CuCd$_2$GaTe$_4$ [I-42m, tetragonal], neutral point defect $\mathrm{V_{Te}}$
functional: r2SCAN
M$_{tot}$(with vacancy) − M$_{tot}$(pristine): 0.00 Bohr magnetons

okayamalite (Ca$_2$SiB$_2$O$_7$), neutral point defect $\mathrm{V_{Ca}}$
functional: r2SCAN
M$_{tot}$(with vacancy) − M$_{tot}$(pristine): 2 Bohr magnetons

Mg$_5$Au$_2$ [Ibam, orthorhombic], neutral point defect $\mathrm{V_{Mg}}$
functional: r2SCAN
M$_{tot}$(with vacancy) − M$_{tot}$(pristine): 0.00 Bohr magnetons

L12 PdCu$_3$ [Pm-3m, cubic], neutral point defect $\mathrm{V_{Pd}}$
functional: r2SCAN
M$_{tot}$(with vacancy) − M$_{tot}$(pristine): 0.00 Bohr magnetons

Sc$_2$RuHg [P4/mmm, tetragonal], neutral point defect $\mathrm{V_{Sc}}$
functional: r2SCAN
M$_{tot}$(with vacancy) − M$_{tot}$(pristine): 0.00 Bohr magnetons

CaCoN [P4$_2$/mmc, tetragonal], neutral point defect $\mathrm{V_{N}}$
functional: r2SCAN
M$_{tot}$(with vacancy) − M$_{tot}$(pristine): 0.44 Bohr magnetons

Mn$_3$WO$_6$ [R-3, rhombohedral], neutral point defect $\mathrm{V_{W}}$
functional: HSE06
M$_{tot}$(with vacancy) − M$_{tot}$(pristine): 6 Bohr magnetons

Ca$_2$PtRhO$_6$ [P2$_1$/c, monoclinic], neutral point defect $\mathrm{V_{O}}$
functional: r2SCAN
M$_{tot}$(with vacancy) − M$_{tot}$(pristine): 0.04 Bohr magnetons

AgIn$_2$AlAs$_2$Te$_2$ [P-4m2, tetragonal], neutral point defect $\mathrm{V_{Ag}}$
functional: r²SCAN+rVV10
M$_{tot}$(with vacancy) − M$_{tot}$(pristine): 0.00 Bohr magnetons

PrAuSb$_2$ [P4/nmm, tetragonal], neutral point defect $\mathrm{V_{Au}}$
functional: r²SCAN+rVV10
remark: 4f moments left out
M$_{tot}$(with vacancy) − M$_{tot}$(pristine): 0.00 Bohr magnetons

BaZnGeSe$_4$ [Ama2, orthorhombic], neutral point defect $\mathrm{V_{Se}}$
functional: r²SCAN+rVV10
M$_{tot}$(with vacancy) − M$_{tot}$(pristine): 0.00 Bohr magnetons

Na$_2$ZnSiO$_4$ [Pc, monoclinic], neutral point defect $\mathrm{V_{Zn}}$
functional: r2SCAN
M$_{tot}$(with vacancy) − M$_{tot}$(pristine): 2 Bohr magnetons

kesterite Cu$_2$ZnSiSe$_4$, neutral point defect $\mathrm{V_{Se}}$
functional: r²SCAN+rVV10
M$_{tot}$(with vacancy) − M$_{tot}$(pristine): 0.00 Bohr magnetons

CdSiAsP [I2$_1$2$_1$2$_1$, orthorhombic], neutral point defect $\mathrm{V_{Cd}}$
functional: r²SCAN+rVV10
M$_{tot}$(with vacancy) − M$_{tot}$(pristine): 0.81 Bohr magnetons

Sr3Ga3N5 [P-1], neutral Ga vacancy
functional: r2SCAN
M$_{tot}$(with vacancy) − M$_{tot}$(pristine): 1 Bohr magnetons

Rb$_2$CuTaSe$_4$ [Fddd, orthorhombic], neutral point defect $\mathrm{V_{Cu}}$
functional: r2SCAN
M$_{tot}$(with vacancy) − M$_{tot}$(pristine): 0.41 Bohr magnetons

K$_2$NaGaP$_2$ [Ibam, orthorhombic], neutral point defect $\mathrm{V_{Ga}}$
functional: r2SCAN
M$_{tot}$(with vacancy) − M$_{tot}$(pristine): 1 Bohr magnetons

MgTiN$_2$ [R-3m, rhombohedral], neutral point defect $\mathrm{V_{N}}$
functional: PBEsol
M$_{tot}$(with vacancy) − M$_{tot}$(pristine): 0.00 Bohr magnetons

CaSnSe$_2$ [I4$_1$/amd, tetragonal], neutral point defect $\mathrm{V_{Se}}$
functional: r²SCAN+rVV10
M$_{tot}$(with vacancy) − M$_{tot}$(pristine): 0.00 Bohr magnetons

Ba$_2$IrO$_5$ [Pnma, orthorhombic], neutral point defect $\mathrm{V_{O}}$
functional: r2SCAN
M$_{tot}$(with vacancy) − M$_{tot}$(pristine): 0.00 Bohr magnetons

Pr3ErO6 [R-3], neutral O vacancy
functional: r2SCAN
remark: 4f moments left out
M$_{tot}$(with vacancy) − M$_{tot}$(pristine): 0.00 Bohr magnetons

1T-Li$_2$NiO$_2$, neutral point defect $\mathrm{V_{O}}$
functional: r²SCAN+U
M$_{tot}$(with vacancy) − M$_{tot}$(pristine): 0.00 Bohr magnetons

KBiS$_2$ [R-3m, rhombohedral], neutral point defect $\mathrm{V_{Bi}}$
functional: r2SCAN
M$_{tot}$(with vacancy) − M$_{tot}$(pristine): 1 Bohr magnetons

211 MAX phase V$_2$AlC, neutral point defect $\mathrm{Vac_{C}}$
functional: r2SCAN
M$_{tot}$(with vacancy) − M$_{tot}$(pristine): 0.00 Bohr magnetons